DFT results

Ge on Zr's site next to Hf on Zr's site in monoclinic ZrO2 (space group P21/c) (charge +1, spin 1/2, about C1 symmetry, nucleus: O with 1 Ge at 1.89 Å and 2 Zr at 2.14 to 2.28 Å, 2.63 Å from the atom with the most spin) was studied in DD-PBE0 on HSE06 geometries, where its isotropic ¹⁷O hyperfine coupling a equals -2.66 MHz, its axial ¹⁷O hyperfine coupling b (A∥ = a + 2b) equals -6.75 MHz, its quadrupole coupling eQVzz/h of ¹⁷O equals -5.26 MHz and its net spin on the atom (in its Voronoi cell) equals 0.036 electrons. A lanthanum–hydrogen defect pair (La_Al–H_i) in α-aluminum oxide (charge 0, spin 1/2, about C1 symmetry, nucleus: O with 4 Al at 1.88 to 2.02 Å and 1 H at 2.00 Å, 2.0 Å from the atom with the most spin) was studied in DD-PBE0 on HSE06 geometries (remark: this charge is never the stable one), where its isotropic ¹⁷O hyperfine coupling a equals -46.9 MHz, its axial ¹⁷O hyperfine coupling b (A∥ = a + 2b) equals -10.2 MHz, its quadrupole coupling eQVzz/h of ¹⁷O equals 2.17 MHz and its net spin on the atom (in its Voronoi cell) equals 0.056 electrons. Within r2SCAN on HSE06 geometries, a magnesium–vacancy defect pair (Mg_Hf–V_O) in ferroelectric orthorhombic hafnia (charge -1, spin 1/2, on the O site with 3 Hf at a mean 2.10 Å, about C1 symmetry, nucleus: O with 4 Hf at 2.10 to 2.32 Å, 2.2 Å from the atom with the most spin) (remark: the electron may be partly the host's own; in a test radical the isotropic part was over 25% off the all-electron value) is found to have an isotropic ¹⁷O hyperfine coupling a of -20.8 MHz and an axial ¹⁷O hyperfine coupling b (A∥ = a + 2b) of -5.05 MHz. Within DD-PBE0 on HSE06 geometries, niobium at the magnesium position in magnesia (charge +2, spin 1/2, about D4h symmetry, nucleus: O with 6 Mg at 2.05 to 2.12 Å, 4.7 Å from the atom with the most spin, mean of 8 alike) is found to have an isotropic ¹⁷O hyperfine coupling a of -0.63 MHz, an axial ¹⁷O hyperfine coupling b (A∥ = a + 2b) of -0.23 MHz, a quadrupole coupling eQVzz/h of ¹⁷O of -0.08 MHz and a net spin on the atom (in its Voronoi cell) of 0.001 electrons. Within HSE06, Re on Ga's site in β-Ga2O3 (space group C2/m) (charge +1, spin 3/2, on the Ga site with 6 O at a mean 2.00 Å, about Cs symmetry, nucleus: O with 2 Ga at 1.85 Å and 1 Re at 2.00 Å, 2.0 Å from the atom with the most spin) is found to have an isotropic ¹⁷O hyperfine coupling a of -0.34 MHz, an axial ¹⁷O hyperfine coupling b (A∥ = a + 2b) of -3.05 MHz, a quadrupole coupling eQVzz/h of ¹⁷O of 6.34 MHz, a field-gradient asymmetry η of 0.09, a net spin on the atom (in its Voronoi cell) of 0.116 electrons and a net p spin on the atom (in its PAW sphere) of 0.051 electrons. Within PBEsol on HSE06 geometries, a sulfur–zirconium defect pair (S_O–Zr_Si) in α-quartz silicon dioxide (charge +3, spin 1/2, about C1 symmetry, nucleus: O with 2 Si at 1.59 to 1.64 Å, 3.01 Å from the atom with the most spin) is found to have an isotropic ¹⁷O hyperfine coupling a of -6.17 MHz, an axial ¹⁷O hyperfine coupling b (A∥ = a + 2b) of -2.37 MHz, a quadrupole coupling eQVzz/h of ¹⁷O of -5.56 MHz and a net spin on the atom (in its Voronoi cell) of 0.015 electrons. Within DD-PBE0 on HSE06 geometries, a lanthanum–nitrogen defect pair (La_Hf–N_O) in ordered Hf0.5Zr0.5O2 (space group Pc) (polar orthorhombic phase, Hf and Zr in alternate (001) planes, charge +1, spin 1/2, on the O site with 2 Hf and 2 Zr at a mean 2.19 Å, about C1 symmetry, nucleus: O with 2 Zr at 2.15 to 2.36 Å and 2 Hf at 2.18 to 2.33 Å, 2.57 Å from the atom with the most spin) (remark: this charge is never the stable one) is found to have an isotropic ¹⁷O hyperfine coupling a of -12.5 MHz, an axial ¹⁷O hyperfine coupling b (A∥ = a + 2b) of -6.60 MHz, a quadrupole coupling eQVzz/h of ¹⁷O of -0.80 MHz and a net spin on the atom (in its Voronoi cell) of 0.038 electrons.